Computed values

When Mo2Se3S (P3m1, trigonal) (at 600 K) is calculated with r2SCAN+rVV10, the median phonon group velocity (heat-carrying modes, κ_max direction) is 2.7 km s⁻¹ and the median relaxation time τ of the heat carriers in the direction of maximum thermal conductivity is 15 ps. When Bi3O4Cl (C2/c, monoclinic) (at 300 K) is calculated with r2SCAN, the median phonon group velocity (heat-carrying modes, κ_max direction) is 1.2 km s⁻¹ and the median relaxation time τ of the heat carriers in the direction of maximum thermal conductivity is 3.5 ps.